Computed values

## baddeleyite-type HfO2, F atom occupying an O lattice site paired with a Sn atom occupying a Hf lattice site (FO–SnHf), charge 0, spin 1/2, on the O site with 3 Hf at a mean 2.08 Å, about C1 symmetry, nucleus: Sn with 5 O at 2.05 to 2.32 Å and 1 F at 2.34 Å, part of the defect and with the most spin
DD-PBE0 on HSE06 geometries results
remark: this charge is never the stable one; the isotropic part lacks core polarization
a_iso(¹¹⁹Sn): -25301 MHz
anisotropic ¹¹⁹Sn hyperfine coupling constant b (A∥ = a + 2b): -94.1 MHz

## cassiterite (SnO2), Sb atom occupying a Sn lattice site paired with a Zn atom occupying a Sn lattice site (SbSn–ZnSn), charge +1, spin 1, about C1 symmetry, nucleus: Sn with 6 O at 2.03 to 2.08 Å, 4.68 Å from the atom with the most spin
DD-PBE0 on HSE06 geometries results
remark: the isotropic part lacks core polarization
a_iso(¹¹⁹Sn): 12.6 MHz
anisotropic ¹¹⁹Sn hyperfine coupling constant b (A∥ = a + 2b): 0.20 MHz

## wurtzite GaN [P63mc], Sn atom occupying a Ga lattice site paired with a F interstitial (Sn_Ga–F_i), charge +1, spin 1/2, about C1 symmetry, nucleus: Sn with 4 N at 2.05 to 2.07 Å and 1 F at 2.23 Å, part of the defect, 4.08 Å from the atom with the most spin
PBEsol on HSE06 geometries results
remark: the isotropic part lacks core polarization
a_iso(¹¹⁹Sn): 10.8 MHz
anisotropic ¹¹⁹Sn hyperfine coupling constant b (A∥ = a + 2b): -1.43 MHz

## wurtzite ZnO [P63mc], Mg atom occupying a Zn lattice site paired with a Sn atom occupying a Zn lattice site (MgZn–SnZn), charge +1, spin 1/2, about Cs symmetry, nucleus: Sn with 4 O at 2.02 to 2.03 Å, part of the defect and with the most spin
PBEsol on HSE06 geometries results
remark: probably depends on the cell's size; the isotropic part lacks core polarization
a_iso(¹¹⁹Sn): -5641 MHz
anisotropic ¹¹⁹Sn hyperfine coupling constant b (A∥ = a + 2b): -0.05 MHz